[TASK on r2SCAN geometries] GaP (F-43m) with Be replacing 1.56% of the Ga atoms (3.9×10²⁰ cm⁻³), neutral dopants in a periodic supercell, undoped r2SCAN lattice parameters, without SOC (remark: the same calculation in HSE06 missed its lab check): free-hole optical mass m_opt = 0.428 m_0, intraband plasma frequency = 1.11 eV